Computed values

We ran HSE06 on CaYF5 [P4/mmm] and found that its computed least direct gap is 8.11 eV.